{"compound": "ideal, defect-free fcc Cu", "system": "(55-1) planes pulled apart along their normal at 0 K, in-plane lattice constrained, no shear, smallest repeat cell with slip ruled out, positive for tension", "method": "RPBE", "normal stress (at 18% strain) [GPa]": 15.5, "normal stress (at 21% strain) [GPa]": 16.1, "normal stress (at 24% strain) [GPa]": 16.5, "normal stress (at 27% strain) [GPa]": 16.6, "normal stress (at 30% strain) [GPa]": 16.6, "normal stress (at 30.75% strain) [GPa]": 16.6}